[PBEsol ΔSCF on r2SCAN+rVV10 geometries] (101) face of alpha-cristobalite SiO2 carrying 4.9 hydroxyls per square nanometre as single silanols, Cl atom (in Cl2HHf; bonded to Hf; one of 2 alike) of the adsorbed product of the step O-HfCl3* + H2 → O-HfHCl2* + HCl (earlier: HfCl4 binds at O-H and loses Cl as HCl), coverage 0.61 per nm² (remark: its lab check passed, but had no case like this; the product may have lower forms): Cl 2p3/2 XPS peak position on a binding-energy scale zeroed at the adsorbate-free surface's vacuum level and calibrated with one measured line = 204.66 eV